Q: What does r²SCAN give for NaBiInF6 (space group F-43m)?
A: The net magnetic moment μ is 0.00 μB/atom.

Task: estimate the r²SCAN result for NaCaTi2W2Co4GeAs5 (space group Pm).
Answer: highest principal lattice thermal conductivity (LTC) at room temperature from an r2SCAN phonon BTE calculation 11.04 W m⁻¹ K⁻¹

Q: What does HSE06 give for LaAlTeO6 (space group P312)?
A: The calculated smallest valence-to-conduction band separation at the same k-point is 5.90 eV, the calculated Eg (with SOC) is 5.62 eV, the crystallographic density Dx is 5.58 g/cm3 and the formation energy with respect to competing phases is -37 meV atom⁻¹.

Q: What does r²SCAN give for Ra2HfSi2O8 (space group P4bm)?
A: The E_form is -3.32 eV/atom.

Q: What does r²SCAN+rVV10 give for CsAcS2 (space group R-3m)?
A: The bulk elastic modulus is 38 GPa.

Task: estimate the r²SCAN result for B2P2O7F2 (space group P-3).
Answer: electronic contribution to the dielectric constant 2.36, lowest Γ-point optical vibrational wavenumber 128 1/cm and maximum phonon frequency ω_max at Γ (with NAC) 1429 1/cm

Task: estimate the r²SCAN result for the (0001) surface of CaGeO3 (space group R-3).
Answer: surface energy σ 0.92 J m-2

Task: estimate the r²SCAN result for Mg2PtHg (space group Fm-3m).
Answer: net magnetic moment μ 0.00 μB/atom

Q: What does r²SCAN+rVV10, without spin-orbit coupling, averaged at 300 K give for HfSe2S (space group P21/m)?
A: The avg. mh* is 1.07 mₑ.

Q: What does r²SCAN give for HgPb2 (space group P-3m1)?
A: The mean atomic volume is 29.2 Å^3/atom.

Task: estimate the r²SCAN+rVV10 result for Ag2In2TiS4 (space group P42/mcm).
Answer: calculated smallest valence-to-conduction band separation at the same k-point 1.84 eV

Q: What does r²SCAN give for B2OS2 (space group Cmc21)?
A: The average sound velocity vm is 5.80 km s⁻¹, the highest acoustic velocity v_max over all propagation directions is 10.57 km s⁻¹, the minimum sound velocity over all directions is 4.79 km s⁻¹, the characteristic acoustic impedance of the polycrystalline material is 21.6 MRayl and the amorphous limit of the lattice thermal conductivity at room temperature from the Cahill model is 1.43 W m⁻¹ K⁻¹.